Within optPBE-vdW, Ta2ReTe3S3 [Cm] is found to have a volume of 24.0 Å³/atom.
Within SevenNet-l3i5 (machine-learned potential), Mn1 O8 Sb2 Sn1 [No. 65] (remark: not the ground state) is found to have a volume of 12.4 Å³/atom.
Al5 Co4 Ta1 [No. 123] (+0.5% equibiaxial strain in (001)) was studied in r²SCAN+rVV10, where its volume equals 12.3 Å³/atom.
Within MACE-MPA-0 (machine-learned potential), Au1 Cu4 Sn1 [No. 5] is found to have a volume of 14.7 Å³/atom.